RuO(PhEt) adsorbed on Ru(10-15) (PhEt: ethylbenzene) was studied in optB88-vdW//rev-vdW-DF2 (remark: the same calculation in rev-vdW-DF2 missed its lab check), where its formation energy relative to Ru(s), CH$_4$(g), H$_2$O(g) and H$_2$(g) equals 4.76 eV.
F on O's site in amorphous InGaZnO4 of low density (5.24 g/cm³) (at an O site originally bonded to Zn at 1.99 Å, Zn at 2.00 Å, In at 2.05 Å, In at 2.16 Å, Fermi level at the conduction band minimum, against ½F2 and ½O2) was studied in hybrid DFT (HSE06) (remark: a learned potential made the glass; not checked against measurements; one site in one model), where its formation energy in charge state +1 equals -0.49 eV.